compound, symmetry, case, method, remark, result
w-AlN, -, "C(N)-Zr(Al), defect charge of 0", DFT (r2SCAN), such values missed their lab check, "mean initial-state N 1s binding energy shift of 3 atoms at 2.5 Å from the defect centre, relative to the pristine crystal 0.09 eV; initial-state N 1s core-level binding-energy shift relative to the perfect crystal, averaged over 3 atoms 3.9 Å from the defect center (3rd highest value among 3 site types at that distance) -0.17 eV; N 1s binding-energy shift from the defect-free crystal in the initial-state approximation (average of 2 atoms 3.9 Å from the defect center, 2nd highest shift of 3 distinct groups at that distance) 0.18 eV; initial-state N 1s BE shift vs. pristine bulk (one atom at 3.9 Å from the defect center, highest-valued of 3 distinct environments there) 0.48 eV"
wurtzite GaN, -, "Ta(i), defect charge of +3", DFT (r2SCAN), "such values missed their lab check; metastable, as the same atoms form a lower defect", "initial-state N 1s core-level shift ΔEB with respect to the perfect crystal for the atom at 1.8 Å from the defect centre 1.88 eV; mean initial-state N 1s binding energy shift of 2 atoms at 2.1 Å from the defect centre, relative to the pristine crystal 1.40 eV; mean initial-state N 1s binding energy shift of 2 atoms at 2.8 Å from the defect centre, relative to the pristine crystal 1.90 eV; initial-state N 1s core-level shift ΔEB with respect to the perfect crystal for the atom at 3.0 Å from the defect centre 1.27 eV; initial-state N 1s core-level shift ΔEB with respect to the perfect crystal for the atom at 3.1 Å from the defect centre 1.13 eV; initial-state N 1s core-level shift ΔEB with respect to the perfect crystal for the atom at 3.7 Å from the defect centre 1.48 eV"
BN, F-43m, "Be(B)-S(N), defect charge of 0", DFT (r2SCAN), such values missed their lab check, "mean initial-state N 1s binding energy shift of 3 atoms at 2.0 Å from the defect centre, relative to the pristine crystal -1.00 eV; mean initial-state N 1s binding energy shift of 3 atoms at 3.4 Å from the defect centre, relative to the pristine crystal 0.26 eV"